1. InGaB3Sb5 (Cm): r2SCAN+SOC (remark: doubtful: it includes the strain energy of another functional's geometry) E_form 0.27 eV atom⁻¹
2. NiCuSn4 (P4/mmm): LDA E_form -0.12 eV atom⁻¹
3. Sc2CuSn (F-43m): PET-MAD-S 1.6 (machine-learned potential) E_form -0.06 eV atom⁻¹
4. TiIrCoGe (I-4m2): LDA E_form -0.63 eV atom⁻¹
5. Sc2S3 (P-3m1): PET-MAD-S 1.6+D3(BJ) (machine-learned potential) E_form -2.23 eV atom⁻¹ [measured: Sc2S3 (Fddd): formation enthalpy = -1171.5 kJ/mol (298 K)]
6. ZrTi2Co6Ge3 (Immm): PET-OMat-S (machine-learned potential) E_form -0.47 eV atom⁻¹
7. Mg2CdS2Se (Cmc21): r²SCAN E_form -1.34 eV atom⁻¹
8. Ta6BSi2 (P-62m): HSE06 (remark: doubtful: it includes the strain energy of another functional's geometry) E_form -0.54 eV atom⁻¹
9. Hg3NBr3 (Pm): SOGGA E_form -0.10 eV atom⁻¹
10. In2GaBP4 (Pmm2): r2SCAN+D4 E_form -0.21 eV atom⁻¹
11. CaAuP (P63/mmc): rev-vdW-DF2 E_form -0.92 eV atom⁻¹
12. SnS2 (Pa-3): GGA-PBEsol E_form -0.23 eV atom⁻¹ [measured: SnS2 (P-3m1): formation enthalpy = -167.4 kJ/mol (298 K)]
13. CsAuC2 (P4/mmm): r²SCAN E_form 0.06 eV atom⁻¹
14. Mg4STe3 (Amm2): r2SCAN+D3(BJ) E_form -1.16 eV atom⁻¹
15. Na2InLaIBr5 (P1): LDA (remark: doubtful: it includes the strain energy of another functional's geometry) E_form -1.70 eV atom⁻¹
16. BaCaO2 (P6_3/mmc): LDA E_form -3.27 eV atom⁻¹